With r2SCAN meta-GGA, we obtain for Sc2ZrRu3 (P-3m1) a B0 of 168 GPa.
Calculations on kesterite silver zinc tin sulfide with r2SCAN meta-GGA yield a B0 of 62 GPa.
With r2SCAN meta-GGA, we obtain for CaPd₃Ti₄O₁₂ (Im-3, no. 204) a B0 of 232 GPa.
Calculations on Cd3AsCl3 (Pnma) with r2SCAN+rVV10 yield a B0 of 36 GPa.